Calculated properties

AlAsSe$_3$ in C2/m, monoclinic, neutral vacancy on the selenium sublattice (next to 2 Al and 1 As), 30-atom supercell, referenced to the pure elements
functional: rVV10
formation enthalpy: 1.68 eV

CoNi2CuAl4 in P4mm, neutral Ni vacancy (site 1 of 2), 32-atom cell, from the pure elements
functional: r²SCAN
remark: doubtful
formation enthalpy: 1.30 eV

MoS$_3$TeW in Pm, monoclinic, neutral tellurium-on-molybdenum antisite defect (next to 5 S and 1 Te), 24-atom supercell, referenced to the pure elements
functional: r²SCAN
remark: doubtful: it includes the strain energy of another functional's geometry
formation enthalpy: 6.38 eV

CHfNTi in Pmm2, orthorhombic, neutral titanium-on-hafnium antisite defect (next to 2 C and 4 N), 32-atom supercell, referenced to the pure elements
functional: r²SCAN
formation enthalpy: 0.26 eV

ZrFeRhGa intermetallic in F$\bar{4}$3m, cubic, neutral zirconium-on-gallium antisite defect, 32-atom supercell, referenced to the pure elements
functional: DFT-LDA
remark: doubtful: it includes the strain energy of another functional's geometry
formation enthalpy: 0.60 eV

Pd4Zn2GaSn in P4/mmm, neutral Sn-on-Pd antisite, 32-atom cell, from the pure elements
functional: r²SCAN
formation enthalpy: 2.44 eV

Y$_2$Zn$_2$In intermetallic in P4/mbm, tetragonal, neutral indium-on-yttrium antisite defect, 30-atom supercell, referenced to the pure elements
functional: HSE
remark: doubtful: it includes the strain energy of another functional's geometry
formation enthalpy: 1.10 eV

C$_2$N$_6$Ti$_7$V in P1, triclinic, neutral vacancy on the titanium sublattice (site 6 of 7), 32-atom supercell, referenced to the pure elements
functional: SOGGA
remark: doubtful: it includes the strain energy of another functional's geometry
formation enthalpy: 5.84 eV

Pb4Cd2Se5Te in P-3m1, neutral Pb vacancy (site 2 of 2), 36-atom cell, from the pure elements
functional: r2SCAN+rVV10
formation enthalpy: 2.27 eV

TiMoSeTe3 in P3m1, neutral Te vacancy (site 2 of 6), 36-atom cell, from the pure elements
functional: optB88-vdW
remark: doubtful: it includes the strain energy of another functional's geometry
formation enthalpy: 0.05 eV

PdAu intermetallic in C2/m, monoclinic, neutral vacancy on the palladium sublattice, 36-atom supercell, Pd-rich conditions
functional: MACE-MPA-0 (machine-learned potential)
formation enthalpy: 0.96 eV

Ge$_2$O$_8$SiSn in P2/m, monoclinic, neutral vacancy on the silicon sublattice, 48-atom supercell, referenced to the pure elements
functional: GGA-PBEsol
formation enthalpy: 13.89 eV

Ga4AlSb5 in I-4m2, neutral Al vacancy, 50-atom cell, from the pure elements
functional: GGA-PBEsol
formation enthalpy: 2.15 eV

SrMg4Zn in Pmma, neutral Mg vacancy (next to 8 Mg, 2 Sr and 2 Zn), 24-atom cell, from the pure elements
functional: PET-OMAD-S (machine-learned potential)
formation enthalpy: 0.85 eV

ZnAl$_5$S$_8$ (zinc aluminum sulfide) in I$\bar{4}$m2, tetragonal, neutral vacancy on the sulfur sublattice (next to 3 Al and 1 Zn), 28-atom supercell, referenced to the pure elements
functional: BEEF-vdW
remark: doubtful: it includes the strain energy of another functional's geometry
formation enthalpy: 2.84 eV

Hg$_3$Zn$_5$S$_8$ (mercury zinc sulfide) in Pm, monoclinic, neutral vacancy on the sulfur sublattice (site 7 of 8), 32-atom supercell, referenced to the pure elements
functional: BEEF-vdW
remark: doubtful: it includes the strain energy of another functional's geometry
formation enthalpy: 1.54 eV